Task: estimate the PBEsol result for a two-dimensional crystal of Al5Ga3Te4Se4 (strained +0.8% along both in-plane axes) (remark: doubtful).
Answer: conduction band minimum below the vacuum level 4.0 eV

Q: What does PBE give for a two-dimensional crystal of Ge2NBr?
A: The conduction band minimum below the vacuum level is 4.2 eV.

Task: estimate the PBEsol result for a two-dimensional crystal of PbCdBr4 (strained +0.5% along both in-plane axes).
Answer: conduction band minimum below the vacuum level 3.8 eV

Q: What does PBE0@PBE give for a two-dimensional crystal of WTe2?
A: The conduction band minimum below the vacuum level is 3.2 eV.

Task: estimate the PBE0@PBE result for a two-dimensional crystal of SnGeS2 (cell parameters taken from SnGeSe2) (remark: doubtful).
Answer: conduction band minimum below the vacuum level 2.7 eV

Q: What does HSE06 give for a two-dimensional crystal of ThTe2I2?
A: The conduction band minimum below the vacuum level is 3.8 eV.

Q: What does BLYP give for a two-dimensional crystal of CdTeMoO6?
A: The conduction band minimum below the vacuum level is 4.6 eV.

Q: What does MS2 give for a sheet of CrPSe4?
A: The conduction band minimum below the vacuum level is 4.9 eV.

Q: What does PBEsol give for a sheet of WS2 (+1% biaxial strain in its plane)?
A: The conduction band minimum below the vacuum level is 4.0 eV.

Q: What does HSE06@PBE give for a two-dimensional crystal of ZnO (strained +1.5% along both in-plane axes)?
A: The conduction band minimum below the vacuum level is 3.3 eV.

Task: estimate the HSE06 result for a two-dimensional crystal of NiCl2.
Answer: conduction band minimum below the vacuum level 3.8 eV

Task: estimate the r2SCAN result for a two-dimensional crystal of Bi2GaSbTe6 (remark: doubtful).
Answer: conduction band minimum below the vacuum level 4.8 eV